DFT results

According to RPBE//rev-vdW-DF2, Zr2P [Cmmm, orthorhombic] (remark: not checked against measurements) has a formation enthalpy at 298 K including harmonic vibrational contributions, with solid Zr and black phosphorus as reference states of -1.088 eV atom⁻¹.

At the RPBE//rev-vdW-DF2 level, NbO2 [I4_1/a, tetragonal] (remark: not checked against measurements) shows a ΔfH at T = 298 K, harmonic, referenced to Nb(s) + O2(g) at p(O2) = 1 bar of -2.339 eV atom⁻¹.